First-principles data

Formula; Symmetry; System; Functional; Remark; Result
β-gallium(III) oxide; C2/m, no. 12; S-for-O substitution (SO), oxygen site having 3 gallium neighbours, mean distance 1.91 Å, excess of spin-up over spin-down worth 0 μB at charge +4 and 1 μB at charge +3, charge +4 relaxed to a metastable form; DD-r2SCAN; "it has rearranged away from the named sites; the same atoms are lower as another defect; a lower electronic state was found; one charge is never the lowest (negative U); one vibration describes it poorly; such values missed their lab check"; "S_HR in charge state +4, from the geometry of charge state +3 48; 1D effective phonon energy ħΩ, charge +4, +4/+3 CCD 70 meV; 1D effective phonon energy ħΩ, charge +3, +4/+3 CCD 31 meV"
silicon-I; -; Ge–Si complex (Ge_{Si}–Si_{i}), net spin moment: 1 μB for charge +1, 0 μB for charge 0, metastable defect configuration for charge 0; HSE06 hybrid DFT; "one charge is never the lowest (negative U); it has rearranged away from the named sites; one vibration describes it poorly; such values missed their lab check"; "S_HR in charge state +1, from the geometry of charge state 0 18; 1D effective phonon energy ħΩ, charge +1, +1/0 CCD 19 meV; S_HR in charge state 0, from the geometry of charge state +1 17; 1D effective phonon energy ħΩ, charge 0, +1/0 CCD 12 meV; emission bandwidth at 0 K for electron capture by a center of charge +1 0.09 eV"
h-boron nitride; -; Si-for-B substitution (SiB), μ_tot(q = +1) = 0 μB, μ_tot(q = 0) = 1 μB; r2SCAN meta-GGA; "one vibration describes it poorly; from an extrapolated curve; such values missed their lab check"; S_HR in charge state 0, from the geometry of charge state +1 83
ordered Hf0.5Zr0.5O2; Pc, no. 7; Rh-for-Hf substitution (RhHf), net spin moment: 1 μB for charge -2, 0 μB for charge -3, metastable defect configuration for charge -3; HSE06 hybrid DFT; "a lower electronic state was found; one vibration describes it poorly; such values missed their lab check"; "S_HR in charge state -2, from the geometry of charge state -3 46; 1D effective phonon energy ħΩ, charge -2, -2/-3 CCD 24 meV; S_HR in charge state -3, from the geometry of charge state -2 37; 1D effective phonon energy ħΩ, charge -3, -2/-3 CCD 32 meV"
alpha-aluminum oxide; -; Ga–H complex (Ga_{Al}–H_{i}), net spin moment: 0 μB for charge +1, 1 μB for charge 0, metastable defect configuration for charge +1; HISS; "one charge is never the lowest (negative U); one vibration describes it poorly; such values missed their lab check"; "S_HR in charge state +1, from the geometry of charge state 0 29; 1D effective phonon energy ħΩ, charge +1, +1/0 CCD 171 meV; 1D effective phonon energy ħΩ, charge 0, +1/0 CCD 72 meV"
monoclinic zirconium dioxide; -; O self-interstitial (O_{i}), μ_tot(q = +1) = 1 μB, μ_tot(q = 0) = 0 μB; HISS; "one charge is never the lowest (negative U); one vibration describes it poorly; such values missed their lab check"; "S_HR in charge state +1, from the geometry of charge state 0 52; 1D effective phonon energy ħΩ, charge +1, +1/0 CCD 27 meV; S_HR in charge state 0, from the geometry of charge state +1 52; 1D effective phonon energy ħΩ, charge 0, +1/0 CCD 33 meV; emission bandwidth at 0 K for electron capture by a center of charge +1 0.43 eV"
wurtzite zinc oxide; P6_3mc, no. 186; P-for-O substitution (PO), μ_tot(q = +4) = 1 μB, μ_tot(q = +3) = 0 μB; r2SCAN meta-GGA; "it has rearranged away from the named sites; one charge is never the lowest (negative U); the same atoms are lower as another defect; an unsure charge correction; one vibration describes it poorly; one charge would lose its carrier to a band; such values missed their lab check"; "S_HR in charge state +4, from the geometry of charge state +3 65; 1D effective phonon energy ħΩ, charge +4, +4/+3 CCD 11 meV; S_HR in charge state +3, from the geometry of charge state +4 45; 1D effective phonon energy ħΩ, charge +3, +4/+3 CCD 17 meV; emission bandwidth at 0 K for electron capture by a center of charge +4 0.29 eV"
diamond-cubic Ge; Fd-3m; C on Ge's site next to P on Ge's site, net spin 0 μB at charge +1 and 1 μB at charge 0; DD-r2SCAN; "a lower electronic state was found; the pair isn't bound at some charges; one vibration describes it poorly; from an extrapolated curve; such values missed their lab check"; S_HR in charge state 0, from the geometry of charge state +1 33
4H-silicon carbide; -; O–H complex (O_{C}–H_{i}), C k-site, spin moment 1 μB at q = 0, 0 μB at q = -1, not the ground-state structure at q = 0 but a metastable one; DD-r2SCAN; "one vibration describes it poorly; such values missed their lab check"; "S_HR in charge state 0, from the geometry of charge state -1 31; 1D effective phonon energy ħΩ, charge 0, 0/-1 CCD 50 meV; 1D effective phonon energy ħΩ, charge -1, 0/-1 CCD 52 meV; photoluminescence linewidth at 0 K for recombination of a valence-band hole with the defect in charge state -1 0.43 eV"
cubic indium(III) oxide; -; Te-for-O substitution (TeO), net spin moment: 0 μB for charge +6, 1 μB for charge +5, metastable defect configuration for charge +6; HISS; "it has rearranged away from the named sites; a lower state was found; one charge is never the lowest (negative U); an unsure charge correction; one vibration describes it poorly; such values missed their lab check"; "S_HR in charge state +6, from the geometry of charge state +5 53; 1D effective phonon energy ħΩ, charge +6, +6/+5 CCD 31 meV; 1D effective phonon energy ħΩ, charge +5, +6/+5 CCD 26 meV"
zinc-blende ZnTe; -; Cl-for-Te substitution (ClTe), μ_tot(q = 0) = 1 μB, μ_tot(q = -1) = 0 μB; HSE06 hybrid DFT; "one charge is never the lowest (negative U); one vibration describes it poorly; such values missed their lab check"; "S_HR in charge state 0, from the geometry of charge state -1 55; 1D effective phonon energy ħΩ, charge 0, 0/-1 CCD 10 meV; 1D effective phonon energy ħΩ, charge -1, 0/-1 CCD 20 meV; photoluminescence linewidth at 0 K for recombination of a valence-band hole with the defect in charge state -1 0.15 eV"
α-quartz silica; P3_221, no. 154; Ge–Na complex (Ge_{Si}–Na_{i}), net spin moment: 0 μB for charge +1, 1 μB for charge 0, metastable defect configuration for charge +1; DD-r2SCAN; "one charge is never the lowest (negative U); one vibration describes it poorly; such values missed their lab check"; "S_HR in charge state +1, from the geometry of charge state 0 130; 1D effective phonon energy ħΩ, charge +1, +1/0 CCD 22 meV; 1D effective phonon energy ħΩ, charge 0, +1/0 CCD 28 meV; photoluminescence linewidth at 0 K for recombination of a valence-band hole with the defect in charge state 0 0.67 eV"